Simulation summary

Q: What does PBE+U give for MgTiCrO5 in P-1?
A: The formation energy is -2.8 eV/atom.